Q: What does r²SCAN give for a Zn atom (neighbours O at 1.90, 1.96 and 1.98 Å; nearest metal Zn at 3.14 Å; 2.8 Å from the defect) at interstitial H (charge +1; as a hydroxyl; nearest metals Zn at 2.3 Å, Ga at 2.4 Å, Zn at 2.8 Å, In at 3.0 Å and Ga at 3.1 Å) in amorphous InGaZnO4 (a-InGaZnO4) (remark: such values missed their lab check; a learned potential made the glass; the structure isn't a minimum in HSE06; includes a lasting rearrangement of the glass)?
A: The ⁶⁷Zn quadrupolar coupling constant C_Q is 33.6 MHz and the quadrupole asymmetry parameter η is 0.63.